Relaxed structures from a DFT study of Si on In's site at the In core of the perfect 60° dislocation in InP (F-43m)

They can include metastable forms and reference structures, such as a clean host or a free molecule. Learned potentials proposed many of the starting structures, and made any amorphous part.

The defect in the dipole's cell (In287P288Si, net moment 1 μB), relaxed in r2SCAN:
576
Lattice="19.6787 -20.5315 -0.9592 23.5939 20.5315 0.4259 0 0 16.707" pbc="T T T"
P 23.956 -3.819 -0.066
In 19.058 -2.972 -0.069
In 26.368 -2.945 -0.063
P 16.717 -3.879 0.039
P 21.724 -7.244 0.122
P 29.096 -7.181 0.133
In 24.13 -6.387 0.087
P 31.59 -3.552 0.075
P 21.508 -17.533 0.214
In 23.968 -16.658 0.205
P 24.136 -14.089 0.224
In 26.583 -13.255 0.228
P 26.644 -10.667 0.19
In 21.783 -9.807 0.2
In 29.08 -9.797 0.214
In 16.911 -6.416 0.207
In 31.522 -6.209 0.184
P 11.422 -0.634 0.236
In 16.796 -16.681 0.275
P 16.949 -14.127 0.341
In 19.345 -13.238 0.265
P 19.383 -10.681 0.262
In 14.627 -9.841 0.399
P 14.554 -7.314 0.411
In 34.228 -2.882 0.383
P 12.245 -10.7 0.541
In 12.064 -3.087 0.453
In 9.827 -6.619 0.645
P 42.138 -0.465 0.586
P 35.071 -0.428 0.636
In 37.511 0.419 0.594
P 7.411 -7.336 0.772
P 9.805 -4.132 0.802
P 37.994 2.951 0.778
In 5.357 -2.933 0.934
In 33.423 4.115 0.919
In 35.87 7.32 0.895
P 30.972 3.41 1.006
P 33.446 6.61 1.021
P 6.039 -0.448 1.142
In 1.317 0.464 1.109
In 31.016 10.681 1.121
In 8.572 0.385 1.163
In 31.459 0.863 1.229
P 9.212 2.899 1.194
In 28.653 7.327 1.227
P 28.626 9.851 1.214
In 11.797 3.607 1.277
P 11.774 6.254 1.254
P 26.299 6.434 1.322
In 14.189 7.209 1.319
P 14.209 9.825 1.254
P 21.486 9.813 1.346
In 16.645 10.671 1.324
In 23.881 10.696 1.319
P 16.726 13.254 1.322
P 23.951 13.251 1.349
In 26.346 14.15 1.307
P 16.866 2.955 1.443
In 26.498 3.9 1.364
P 19.117 6.388 1.384
In 21.518 7.253 1.378
In 19.172 14.093 1.365
P 19.401 16.656 1.429
P 26.545 16.698 1.397
In 21.858 17.548 1.437
P 14.927 -0.555 1.465
P 24.156 2.969 1.458
In 19.273 3.823 1.475
In 17.268 0.404 1.629
P 22.174 -0.454 1.719
P 29.324 -0.379 1.699
In 24.539 0.433 1.717
P 20.291 -3.845 2.038
In 22.673 -2.981 1.997
P 27.692 -3.781 2.059
In 15.505 -3.004 2.109
In 30.128 -2.846 2.087
P 25.381 -7.234 2.187
In 20.493 -6.397 2.204
In 27.803 -6.362 2.201
In 20.343 -16.662 2.309
P 20.52 -14.102 2.348
In 22.938 -13.23 2.313
P 22.993 -10.663 2.289
P 30.278 -10.722 2.314
In 25.415 -9.811 2.27
P 18.114 -7.275 2.294
P 32.731 -7.159 2.295
P 17.921 -17.571 2.356
In 15.797 -13.24 2.438
In 18.189 -9.823 2.354
In 35.202 -6.383 2.446
P 15.805 -10.7 2.475
In 13.366 -6.476 2.514
P 13.225 -3.957 2.522
P 35.388 -3.806 2.494
In 11.054 -9.903 2.65
In 37.904 -2.992 2.559
In 33.86 0.692 2.636
P 11.018 -7.397 2.717
P 38.564 -0.488 2.698
In 41.012 0.43 2.683
In 6.288 -6.444 2.88
In 8.778 -3.176 2.919
In 36.882 3.91 2.857
P 6.376 -3.91 3.002
P 34.476 3.155 2.985
P 37.002 6.439 2.966
In 32.259 7.388 3.136
P 2.446 -0.431 3.193
In 4.916 0.462 3.226
In 29.88 4.08 3.243
P 32.222 9.897 3.195
P 9.527 -0.733 3.282
P 5.473 2.994 3.252
In 7.986 3.796 3.278
P 8.103 6.383 3.281
P 29.865 6.586 3.31
In 10.569 7.187 3.329
In 13.005 10.748 3.326
In 27.452 10.712 3.321
In 13.562 0.258 3.429
P 13.143 2.841 3.388
P 15.454 6.369 3.424
In 25.108 7.285 3.423
P 17.864 9.809 3.418
P 25.07 9.832 3.399
In 20.283 10.666 3.436
P 27.486 13.251 3.377
In 22.78 14.113 3.446
P 27.632 3.015 3.475
In 15.56 3.781 3.5
In 22.925 3.842 3.542
P 22.736 6.394 3.469
In 17.876 7.232 3.463
P 20.365 13.231 3.451
P 23.009 16.669 3.517
In 25.431 17.587 3.497
P 20.541 2.969 3.576
In 28.11 0.506 3.742
P 18.549 -0.456 3.759
P 25.78 -0.457 3.831
In 20.922 0.424 3.773
P 23.942 -3.842 4.11
In 19.059 -2.973 4.107
In 26.352 -2.978 4.112
P 16.717 -3.879 4.215
P 31.571 -3.56 4.244
P 21.716 -7.255 4.299
P 29.091 -7.185 4.306
In 24.122 -6.404 4.264
P 21.503 -17.535 4.393
In 16.763 -16.686 4.441
In 23.964 -16.659 4.383
P 24.133 -14.091 4.401
In 26.581 -13.257 4.404
In 19.336 -13.245 4.44
P 19.377 -10.687 4.438
P 26.642 -10.669 4.365
In 21.777 -9.816 4.375
In 29.077 -9.8 4.388
In 16.913 -6.417 4.384
In 31.517 -6.215 4.355
P 11.423 -0.629 4.413
P 16.938 -14.131 4.516
In 14.627 -9.846 4.577
P 14.556 -7.317 4.587
In 12.066 -3.081 4.632
In 34.187 -2.857 4.558
P 12.248 -10.711 4.719
P 34.869 -0.345 4.748
In 37.379 0.441 4.745
In 9.83 -6.612 4.824
P 42.139 -0.469 4.76
P 37.946 2.958 4.937
P 7.415 -7.326 4.952
P 9.806 -4.125 4.981
In 5.359 -2.935 5.109
In 33.436 4.066 5.128
In 35.859 7.305 5.073
P 33.443 6.573 5.198
P 6.042 -0.45 5.317
In 8.574 0.385 5.34
In 1.317 0.462 5.285
P 31.074 3.213 5.302
In 31.02 10.691 5.301
P 9.214 2.899 5.37
P 11.775 6.255 5.43
In 28.654 7.372 5.407
P 14.209 9.826 5.429
P 28.62 9.89 5.413
In 11.799 3.607 5.454
P 26.312 6.426 5.504
In 14.189 7.209 5.495
P 21.491 9.809 5.523
In 16.645 10.673 5.5
In 23.887 10.692 5.496
P 23.954 13.247 5.525
P 16.728 13.257 5.495
In 19.174 14.094 5.541
In 26.351 14.142 5.48
P 14.927 -0.556 5.642
P 16.87 2.955 5.618
In 19.28 3.821 5.649
In 26.448 3.881 5.564
P 19.119 6.386 5.561
In 21.521 7.248 5.557
P 19.401 16.655 5.603
P 26.548 16.692 5.571
In 21.859 17.544 5.613
P 24.111 2.958 5.658
In 17.269 0.403 5.806
P 22.166 -0.465 5.895
P 29.311 -0.429 5.876
In 24.53 0.422 5.88
P 20.287 -3.851 6.216
P 27.682 -3.805 6.238
In 22.669 -2.991 6.174
In 31.396 0.864 6.19
In 15.506 -3.005 6.286
In 30.125 -2.9 6.277
In 25.41 -9.821 6.447
P 25.375 -7.246 6.364
In 20.491 -6.402 6.381
In 27.798 -6.382 6.379
P 17.894 -17.568 6.526
In 20.324 -16.665 6.481
P 20.512 -14.106 6.523
In 22.932 -13.236 6.489
P 22.988 -10.67 6.466
P 30.278 -10.723 6.49
In 18.189 -9.825 6.531
P 18.112 -7.278 6.472
P 32.73 -7.158 6.468
In 15.799 -13.238 6.617
In 35.2 -6.375 6.612
P 35.386 -3.792 6.648
P 15.807 -10.699 6.654
In 13.367 -6.478 6.69
P 13.226 -3.958 6.698
In 37.903 -2.984 6.729
In 11.054 -9.907 6.824
P 38.519 -0.468 6.825
In 40.983 0.432 6.833
P 11.019 -7.4 6.894
In 34.023 0.677 6.972
In 6.288 -6.439 7.059
In 8.777 -3.173 7.098
In 36.917 3.916 7.056
P 37.005 6.443 7.148
P 6.375 -3.906 7.181
P 34.522 3.162 7.21
In 32.261 7.376 7.304
P 2.451 -0.437 7.365
In 4.919 0.46 7.401
P 5.474 2.991 7.426
In 29.924 4.054 7.441
P 32.223 9.887 7.369
P 9.527 -0.732 7.46
In 7.987 3.796 7.453
P 8.103 6.382 7.457
P 29.87 6.562 7.472
In 10.569 7.187 7.505
In 13.005 10.748 7.501
In 27.446 10.729 7.516
In 13.562 0.257 7.606
P 13.146 2.841 7.565
P 27.654 3.005 7.649
P 15.454 6.368 7.601
P 22.739 6.392 7.649
In 17.877 7.23 7.639
In 25.114 7.28 7.595
P 17.865 9.807 7.592
P 25.07 9.829 7.58
In 20.285 10.664 7.611
P 20.367 13.229 7.625
P 27.484 13.264 7.564
In 22.783 14.111 7.621
In 15.565 3.78 7.677
In 22.905 3.837 7.739
P 23.012 16.666 7.692
In 25.435 17.58 7.672
P 20.526 2.963 7.763
P 18.548 -0.459 7.938
In 28.073 0.486 7.929
P 25.757 -0.479 8.004
In 20.922 0.419 7.951
P 23.936 -3.851 8.288
In 19.056 -2.977 8.285
In 26.348 -2.997 8.292
In 24.118 -6.412 8.441
P 16.715 -3.882 8.393
P 31.58 -3.573 8.43
P 26.641 -10.673 8.542
P 21.712 -7.259 8.476
P 29.091 -7.192 8.485
In 31.52 -6.228 8.535
P 21.501 -17.536 8.558
In 16.769 -16.684 8.632
In 23.963 -16.661 8.554
P 24.132 -14.093 8.576
In 26.58 -13.26 8.58
In 19.336 -13.246 8.619
P 19.375 -10.689 8.617
In 21.775 -9.82 8.553
In 29.077 -9.806 8.566
In 16.911 -6.42 8.561
P 11.424 -0.63 8.591
P 16.939 -14.131 8.696
In 34.208 -2.893 8.741
In 14.625 -9.849 8.755
P 14.554 -7.32 8.765
In 12.066 -3.083 8.809
P 12.245 -10.714 8.896
P 42.13 -0.464 8.91
In 37.469 0.435 8.949
In 9.829 -6.615 9
P 35.005 -0.415 9.008
P 7.414 -7.331 9.128
P 37.954 2.962 9.146
P 9.806 -4.128 9.157
In 5.358 -2.935 9.289
In 33.425 4.056 9.338
In 35.855 7.302 9.252
In 1.312 0.462 9.448
P 33.44 6.565 9.375
P 6.042 -0.45 9.495
In 8.574 0.384 9.518
P 9.213 2.899 9.547
In 31.019 10.686 9.472
P 31.061 3.209 9.568
In 11.798 3.606 9.63
P 11.774 6.254 9.607
In 28.664 7.343 9.574
P 14.208 9.825 9.604
P 28.625 9.868 9.59
In 26.47 3.871 9.737
P 19.119 6.386 9.739
P 26.316 6.416 9.679
In 14.189 7.209 9.671
In 21.52 7.248 9.732
P 21.489 9.809 9.701
In 16.644 10.673 9.67
In 23.884 10.694 9.672
P 23.953 13.248 9.704
P 16.726 13.258 9.662
In 19.172 14.095 9.711
In 26.349 14.144 9.668
P 14.925 -0.557 9.82
P 16.869 2.955 9.8
P 24.127 2.956 9.84
In 19.28 3.821 9.836
P 19.401 16.658 9.77
P 26.547 16.693 9.753
In 21.859 17.547 9.784
P 29.317 -0.438 10.048
In 17.267 0.402 9.982
P 22.17 -0.465 10.074
In 24.536 0.42 10.065
In 31.43 0.818 10.329
P 20.285 -3.852 10.393
P 27.681 -3.811 10.417
In 22.668 -2.993 10.351
P 25.374 -7.247 10.542
In 15.505 -3.006 10.463
In 30.125 -2.908 10.457
P 22.99 -10.669 10.643
In 25.412 -9.821 10.624
P 32.731 -7.166 10.649
In 20.489 -6.403 10.559
In 27.798 -6.387 10.557
P 17.925 -17.57 10.699
In 20.346 -16.663 10.655
P 20.519 -14.104 10.699
In 22.937 -13.235 10.666
P 30.276 -10.725 10.669
In 18.185 -9.827 10.71
P 18.11 -7.28 10.65
In 15.795 -13.243 10.796
P 15.802 -10.703 10.833
In 35.204 -6.397 10.791
P 35.398 -3.821 10.831
In 13.365 -6.48 10.867
P 13.225 -3.96 10.875
In 37.913 -2.998 10.907
In 11.053 -9.909 11
P 38.587 -0.494 11.015
In 41.031 0.429 11.016
P 11.018 -7.403 11.07
In 6.286 -6.444 11.235
In 34.04 0.656 11.15
In 8.776 -3.177 11.274
In 36.885 3.911 11.258
P 36.998 6.438 11.329
P 6.374 -3.911 11.359
P 34.478 3.153 11.438
P 2.444 -0.428 11.536
In 32.261 7.378 11.475
P 32.221 9.887 11.544
P 9.525 -0.735 11.638
In 4.914 0.463 11.575
P 5.472 2.994 11.601
In 7.985 3.796 11.629
P 8.101 6.381 11.634
P 13.141 2.838 11.742
In 29.928 4.039 11.728
P 29.877 6.547 11.656
In 10.568 7.185 11.683
In 13.004 10.742 11.679
In 27.454 10.706 11.696
P 27.486 13.246 11.744
In 13.559 0.254 11.783
P 27.659 2.99 11.836
P 15.452 6.368 11.777
P 22.738 6.392 11.825
In 17.874 7.233 11.814
In 25.11 7.285 11.759
P 17.861 9.809 11.766
P 25.069 9.831 11.756
In 20.28 10.667 11.785
P 20.362 13.233 11.799
In 22.778 14.115 11.796
In 25.431 17.589 11.849
P 20.547 2.97 11.945
In 15.558 3.78 11.853
In 22.934 3.839 11.926
P 23.008 16.671 11.866
P 18.547 -0.458 12.113
In 20.919 0.423 12.124
In 28.109 0.474 12.124
P 25.777 -0.472 12.184
P 23.939 -3.847 12.465
In 19.057 -2.975 12.462
In 26.351 -2.992 12.471
In 24.12 -6.408 12.618
P 16.715 -3.883 12.57
P 31.581 -3.576 12.607
P 21.509 -17.532 12.74
In 23.969 -16.658 12.733
P 26.642 -10.67 12.721
In 21.778 -9.817 12.73
In 29.078 -9.803 12.745
P 21.715 -7.256 12.653
P 29.091 -7.189 12.665
In 16.909 -6.421 12.739
In 31.519 -6.228 12.714
In 16.799 -16.683 12.799
P 24.135 -14.09 12.754
In 26.582 -13.257 12.758
In 19.343 -13.243 12.794
P 19.379 -10.686 12.792
P 11.421 -0.634 12.769
P 16.947 -14.129 12.871
In 14.62 -9.851 12.934
P 14.551 -7.323 12.942
In 34.209 -2.92 12.915
In 12.064 -3.087 12.986
P 12.237 -10.718 13.075
P 35.061 -0.458 13.147
P 42.152 -0.468 13.101
In 37.517 0.423 13.118
In 9.827 -6.619 13.176
P 7.411 -7.337 13.306
P 9.804 -4.132 13.335
P 37.994 2.952 13.304
In 35.855 7.299 13.433
In 5.356 -2.933 13.464
In 1.326 0.465 13.631
In 33.379 4.069 13.571
P 33.43 6.571 13.553
In 31.016 10.682 13.647
P 6.036 -0.447 13.671
In 8.569 0.384 13.694
P 9.211 2.898 13.723
In 28.658 7.318 13.747
In 11.796 3.606 13.807
P 11.773 6.253 13.784
In 14.187 7.208 13.849
P 14.208 9.824 13.784
P 28.63 9.843 13.78
In 23.879 10.697 13.846
P 16.727 13.251 13.845
In 26.345 14.149 13.836
In 26.517 3.898 13.924
P 19.116 6.388 13.913
P 26.303 6.431 13.851
In 21.517 7.253 13.906
P 21.484 9.814 13.874
In 16.645 10.668 13.851
P 23.949 13.252 13.879
In 19.172 14.09 13.891
P 26.543 16.698 13.927
P 14.924 -0.561 13.997
P 16.864 2.953 13.973
P 24.172 2.973 14.034
P 30.952 3.299 14.009
In 19.272 3.822 14.005
P 19.406 16.652 13.952
In 21.862 17.546 13.964
P 22.169 -0.456 14.245
P 29.37 -0.401 14.234
In 17.266 0.4 14.16
In 24.531 0.431 14.228
In 22.673 -2.983 14.527
P 20.291 -3.845 14.57
P 27.692 -3.79 14.595
In 15.501 -3.011 14.64
In 30.135 -2.876 14.632
P 25.379 -7.237 14.719
In 20.493 -6.397 14.735
In 27.801 -6.37 14.737
In 20.349 -16.66 14.836
In 22.939 -13.23 14.844
P 22.993 -10.664 14.82
P 30.277 -10.723 14.846
In 25.414 -9.813 14.802
P 18.115 -7.274 14.827
P 32.731 -7.162 14.829
In 31.423 0.88 14.847
P 17.928 -17.567 14.881
P 20.522 -14.101 14.877
In 18.192 -9.821 14.885
In 15.807 -13.235 14.971
P 15.809 -10.697 15.008
In 13.354 -6.493 15.043
In 35.205 -6.398 14.973
P 35.401 -3.824 15.013
P 13.221 -3.97 15.051
In 37.915 -2.997 15.085
In 11.024 -9.936 15.178
P 11.004 -7.424 15.246
P 38.6 -0.496 15.203
In 41.039 0.431 15.197
In 34.143 0.638 15.265
In 6.286 -6.441 15.41
In 36.95 3.917 15.41
P 6.373 -3.908 15.534
In 8.775 -3.176 15.45
P 37.014 6.445 15.502
P 34.563 3.139 15.567
P 2.445 -0.429 15.722
In 32.228 7.326 15.656
P 32.185 9.842 15.72
P 9.524 -0.734 15.813
In 4.915 0.463 15.756
P 5.473 2.994 15.781
In 7.986 3.796 15.808
P 8.103 6.382 15.812
P 29.834 6.376 15.834
P 13.141 2.839 15.918
Si 29.91 4.113 15.86
In 10.568 7.187 15.86
In 25.105 7.291 15.941
P 17.862 9.809 15.947
P 25.064 9.837 15.929
In 13.004 10.745 15.858
In 27.443 10.725 15.86
P 27.482 13.26 15.912
In 13.559 0.256 15.96
P 27.871 3.119 15.998
In 15.558 3.78 16.03
P 15.452 6.368 15.954
P 22.733 6.397 15.998
In 17.874 7.232 15.993
In 20.28 10.667 15.964
P 20.363 13.232 15.98
In 22.778 14.115 15.975
P 23.008 16.671 16.048
In 25.43 17.589 16.027
P 20.531 2.968 16.112
In 22.909 3.844 16.085
P 18.551 -0.455 16.29
In 20.924 0.425 16.302
In 28.119 0.492 16.276
P 25.774 -0.411 16.351
